We ran HSE06 on SiTe4 (P-4) and found that its calculated direct band gap is 0.40 eV. We ran PBEsol with the gap of HSE06, with independent particles on WZnPbSrO6 (I-4) (gap: HSE06, wavelength: 248, period: 100, width: 30, height: 150) and found that its thin-film refractive index (n) at λ = 248 nm is 3.33 and its k (film, λ = 248 nm) is 1.06. We ran r²SCAN on Ni4H3 (Cmmm) and found that its formation energy from the elements is 0.01 eV/atom. We ran r²SCAN on BaCaSiO3CN2 (Cc) and found that its shear modulus G is 18 GPa and its Young's modulus of elasticity is 48 GPa. We ran a fit to the RPA's screening (on r2SCAN's bands) on NiK2P2 (Cmcm) and found that its screening parameter is 1.16 Å⁻¹. We ran r²SCAN on NbAlLaKO6 (F-43m) and found that its V/N is 11.8 Å³ per atom. We ran r²SCAN on Tl2GaGe2Si2BO12 (I41) and found that its shear modulus G is 29 GPa and its Young's modulus of elasticity is 75 GPa. We ran r2SCAN, for the best-conducting or the mean polarisation on LiMgGa2 (P42/mnm) and found that its energy of the lowest-lying plasmon mode for the most conducting or the mean polarization is 12.83 eV. We ran r2SCAN+rVV10 on ordered Zr0.5Ti0.5Te3 (Pm) and found that its volumetric mass density is 6.61 g/cm^3, its decomposition energy ΔE_d (compound minus competing phases) is 34 meV per atom, its E_coh is 3.94 eV/atom and its density of states at the Fermi level is 0.26 per eV per atom. When K3LiMg2Ge2O8 (Pca21) is calculated with HSE06, the calculated direct band gap is 5.31 eV. We ran isotropic Eliashberg theory in r2SCAN on Ta5TmB12 (Pmmm) and found that its isotropic Eliashberg T_c is 6.6 K. When As2Se3 (arsenic triselenide) (C2/m) is calculated with strained cells' stresses (r2SCAN+rVV10), the longitudinal elastic modulus (AMSET input) is 55 GPa.